DFT results

Formula, Symmetry, Functional, Remark, Result
sodium indate, R-3m, MACE-MPA-0+D3(BJ) (machine-learned potential), doubtful: the cell is unstable against strain in DFT, elastic constant C11 146.8 GPa; elastic constant C12 55.17 GPa; elastic constant C13 40.01 GPa; elastic constant C33 238.5 GPa; elastic constant C44 -28.87 GPa
Sr3GeSe, P3m1, MACE-MPA-0 (machine-learned potential), -, elastic constant C11 41.05 GPa; elastic constant C12 28.33 GPa; elastic constant C13 5.50 GPa; elastic constant C33 22.90 GPa; elastic constant C44 -35.19 GPa
CuAl2, I4/mmm, PET-OMat-S (machine-learned potential), -, elastic constant C11 143.1 GPa; elastic constant C12 97.68 GPa; elastic constant C13 60.57 GPa; elastic constant C33 171.4 GPa; elastic constant C44 -6.08 GPa
YPb3, Pm-3m, PET-OMat-S (machine-learned potential), -, elastic constant C11 44.53 GPa; elastic constant C12 47.94 GPa; elastic constant C44 12.48 GPa